First-principles data

Q: What does PET-MAD-S 1.6 (machine-learned potential) give for α-sodium molybdate (-0.75% (111) biaxial strain)?
A: The total energy per atom referenced to zero strain is 0.480 meV per atom and the mean biaxial stress (tension positive) is -0.775 GPa.